We ran r2SCAN+rVV10 on ScTi3Sb4 (Fmmm) and found that its mass per unit volume is 6.74 g/cm³, its formation energy with respect to competing phases is 15 meV atom⁻¹, its cohesive energy Ec is 4.47 eV/atom and its electronic DOS g(EF) is 0.37 per eV per atom.

When tetragonal Zn3O2S (P42/mnm) is calculated with r2SCAN+rVV10, the mass per unit volume is 4.96 g/cm³, the formation energy with respect to competing phases is 86 meV atom⁻¹ and the cohesive energy Ec is 3.65 eV/atom.